LaGaO3 in I4/mcm by DFT-r2SCAN -> number of electrons in occupied 5d states per La atom 1.1, centre of gravity of the occupied La 5d states with respect to the top of the valence band -2.32 eV, number of electrons in occupied 4f states per La atom 0.2, centre of gravity of the occupied La 4f states with respect to the top of the valence band -1.51 eV, number of electrons in occupied 4s states per Ga atom 0.5, centre of gravity of the occupied Ga 4s states with respect to the top of the valence band -5.90 eV
Ca₂LiNS in P4/mmm by DFT-HSE06 -> computed Eg^dir 2.09 eV, computed band gap including spin-orbit coupling 2.09 eV
ordered Sr₀.₅Ca₀.₅Ag in Amm2 by DFT-r2SCAN -> reflectance at 450 nm 63 %, reflectance at 550 nm 65 %, reflectance at 633 nm 69 %, reflectance at 650 nm 69 %
Ir₃Sm₂Ge₅ in Ibam by DFT-r2SCAN -> optical dielectric constant (real part, 633 nm) 6.4, Im(ε) at 633 nm 14